Simulation summary

Formula; Symmetry; Case; Method; Remark; Result
Mg3Y3Rh2Zn; P-62m; (10-10) surface, 12.8 Å film; HSE06; -; work function 3.04 eV
MgTi2C; R-3m; -; PET-MAD-S 1.6 (machine-learned potential); without LO-TO splitting; highest zone-center phonon 633 cm⁻¹
MnCu2Zn6; C2/m; (010) slab, d_slab = 5.7 Å; vdW-DF-cx; not the ground state; work function 3.94 eV
boron monoselenide; R3m; 2D slab, number of layers: 2; HISS; doubtful; electron effective mass 0.29 electron masses
ZrNi2Si; P63/mmc; (10-10) slab, d_slab = 10.2 Å; PBEsol; -; surface energy 2.82 J/m²
Sr2ZnGa4Ge3; P-4m2; neutral Ge on the Ga site (site 1 of 3), 40-atom supercell, referenced to the pure elements; PET-OMat-S (machine-learned potential); -; formation energy 0.49 eV
In2Al2BAs2P3; Cm; -; GFN1-xTB (tight binding); -; volume 20.8 Å³ per atom
Mo3VS5Se3; P3m1; -; r²SCAN; -; "density of states within about 0.4 eV of the Fermi level 0.102 states/eV per atom; spin polarisation near the Fermi level -45.92 %; largest spin moment on one atom 0.951 μB"
FePtNi; C2; -; r²SCAN; -; "lattice constant a 4.554 Å; lattice constant b 7.845 Å; lattice constant c 4.603 Å; density 13.38 g/cm³; mean distance to the nearest neighbour 2.561 Å; β of the conventional cell 110.8 °"
ZrTa8Nb2; C2/m; -; HSE06; -; calculated band gap 0.00 eV
Sn2SeSC2N2F2; Pmn21; -; B3LYP; -; calculated band gap 3.76 eV
NbW3S6Se2; P3m1; Cl at the Se position (site 2 of 2), 1/8 substitution; MGGAC; -; density of states within about 0.4 eV of the Fermi level 0.286 states/eV per atom